We ran r²SCAN on Vac_N[0] (next to 3 Hf and 3 Zr) in C3Hf6N4Zr (C2/m, No. 12) (42-site supercell) and found that its average nearest-neighbor outward relaxation at the defect site is 0.055 angstrom and its maximum host-atom displacement is 0.074 angstrom.

When Vac_Sn[0] in Pd2Sc2Sn (R-3m, No. 166) (35-site supercell) is calculated with r²SCAN, the average nearest-neighbor outward relaxation at the defect site is -0.102 angstrom and the maximum host-atom displacement is 0.294 angstrom.

When Vac_Cd[0] in As2CdSr2 (Cmc21, No. 36) (30-site supercell) is calculated with r²SCAN, the average nearest-neighbor outward relaxation at the defect site is 0.067 angstrom and the maximum host-atom displacement is 0.297 angstrom.

When a neutral Zr vacancy in Sc3ZrO (Pm-3m) (40-atom cell) is calculated with r²SCAN, the average nearest-neighbor outward relaxation at the defect site is 0.038 angstrom and the maximum host-atom displacement is 0.099 angstrom.

We ran r²SCAN on W_Sc[0] in O6Ra2ScW (Fm-3m, No. 225) (40-site supercell) and found that its average nearest-neighbor outward relaxation at the defect site is -0.047 angstrom and its maximum host-atom displacement is 0.047 angstrom.

When a neutral Ti-on-Cu antisite in Ti2Rh3Cu (P-3m1) (36-atom cell) is calculated with r²SCAN, the average nearest-neighbor outward relaxation at the defect site is 0.008 angstrom and the maximum host-atom displacement is 0.122 angstrom.

When a neutral Rh vacancy in Sr6RhPt (P-31c) (32-atom cell) is calculated with r²SCAN, the average nearest-neighbor outward relaxation at the defect site is 0.131 angstrom and the maximum host-atom displacement is 0.132 angstrom.

We ran r²SCAN on Vac_C[0] (next to 2 Si and 2 W) in C4SiTi2W (Pm, No. 6) (32-site supercell) and found that its average nearest-neighbor outward relaxation at the defect site is 0.000 angstrom and its maximum host-atom displacement is 0.236 angstrom.

We ran PBEsol on a neutral I vacancy (2-fold site) in RbMnI3 (P-1) (30-atom cell) and found that its average nearest-neighbor outward relaxation at the defect site is 0.190 angstrom and its maximum host-atom displacement is 0.937 angstrom.

We ran PBEsol on Ga_Al[0] (site 3 of 3) in Al3As4Ga3Sb2 (P3m1, No. 156) (48-site supercell) and found that its average nearest-neighbor outward relaxation at the defect site is -0.008 angstrom and its maximum host-atom displacement is 0.028 angstrom.

When Vac_Y[0] in Ca5S8Y3 (R-3m, No. 166) (32-site supercell) is calculated with r²SCAN, the average nearest-neighbor outward relaxation at the defect site is 0.071 angstrom and the maximum host-atom displacement is 0.092 angstrom.

When Si_Ni[0] in Hf2Ni4Si4Ti (Immm, No. 71) (33-site supercell) is calculated with r²SCAN, the average nearest-neighbor outward relaxation at the defect site is 0.022 angstrom and the maximum host-atom displacement is 0.139 angstrom.

When Vac_Cd[0] in ordered Cd0.25Zn0.75O (P21, No. 4) (32-site supercell) is calculated with r²SCAN, the average nearest-neighbor outward relaxation at the defect site is 0.177 angstrom and the maximum host-atom displacement is 0.565 angstrom.

When Vac_La[0] (next to 2 Pt, 1 S and 3 Se) in La6PtS2Se3 (P-1, No. 2) (36-site supercell) is calculated with r²SCAN, the average nearest-neighbor outward relaxation at the defect site is 0.049 angstrom and the maximum host-atom displacement is 0.112 angstrom.

When a neutral Ta vacancy in Ca2TaPt3Si4 (P-4m2) (40-atom cell) is calculated with r²SCAN, the average nearest-neighbor outward relaxation at the defect site is -0.074 angstrom and the maximum host-atom displacement is 0.127 angstrom.

We ran r²SCAN on Vac_Zn[0] (site 1 of 3) in IrSc4Zn3 (P4/mmm, No. 123) (32-site supercell) and found that its average nearest-neighbor outward relaxation at the defect site is -0.051 angstrom and its maximum host-atom displacement is 0.053 angstrom.

We ran r²SCAN on Cu_Mo[0] (next to 12 Al) in Al10Cu2Mo3W (Cmmm, No. 65) (32-site supercell) and found that its average nearest-neighbor outward relaxation at the defect site is -0.001 angstrom and its maximum host-atom displacement is 0.059 angstrom.

When Vac_S[0] (next to 2 Cd and 2 Ga) in AgCd2GaS2Se2 (Pm, No. 6) (32-site supercell) is calculated with r²SCAN, the average nearest-neighbor outward relaxation at the defect site is -0.188 angstrom and the maximum host-atom displacement is 1.050 angstrom.

When In_As[0] (site 3 of 3) in AlAs3In4P2 (Imm2, No. 44) (30-site supercell) is calculated with r²SCAN, the average nearest-neighbor outward relaxation at the defect site is 0.127 angstrom and the maximum host-atom displacement is 0.212 angstrom.

When a neutral Zn vacancy in PtCu6Zn (P4/mmm) (32-atom cell) is calculated with r²SCAN, the average nearest-neighbor outward relaxation at the defect site is -0.031 angstrom and the maximum host-atom displacement is 0.034 angstrom.

When In_Sc[0] in Hf4In5Sc (P4/mmm, No. 123) (40-site supercell) is calculated with r²SCAN, the average nearest-neighbor outward relaxation at the defect site is 0.044 angstrom and the maximum host-atom displacement is 0.113 angstrom.

When Vac_La[0] (next to 1 Ga, 3 La and 2 Si) in Ga2La8Si (P-1, No. 2) (33-site supercell) is calculated with r²SCAN, the average nearest-neighbor outward relaxation at the defect site is -0.092 angstrom and the maximum host-atom displacement is 0.758 angstrom.

When a neutral Ru vacancy in RuRh2Pt6 (C2/m) (36-atom cell) is calculated with r²SCAN, the average nearest-neighbor outward relaxation at the defect site is -0.023 angstrom and the maximum host-atom displacement is 0.046 angstrom.

We ran r²SCAN on Vac_Cu[0] (next to 8 Cu and 2 Zn) in Cu11YZn (P-1, No. 2) (26-site supercell) and found that its average nearest-neighbor outward relaxation at the defect site is -0.045 angstrom and its maximum host-atom displacement is 0.154 angstrom.